Calculations on a surface Zn atom (bonded to 3 O, and to Cl of the adsorbate; 1.3 Å below the adsorbate-free surface's top heavy atom) beside reacted Si2Cl6 (split into Cl5Si2 (on O) and Cl (on Zn)) on hydroxylated (0001) surface of wurtzite ZnO with 5.6 bridging OH groups per nm² (adsorbed at a surface density of 0.92 × 10¹⁴ per cm²) with r2SCAN ΔSCF on r2SCAN+rVV10 geometries (remark: its lab check passed, but had no case like this; the slab has an unscreened polarization field; the slab's own field lowers the top's lines by roughly 0.2 eV against the substrate's; other products may be lower) yield a ΔBE(Zn 2p3/2) vs. the substrate peak of 0.35 eV and a ΔBE_initial(Zn 2p3/2) vs. substrate peak of 0.26 eV.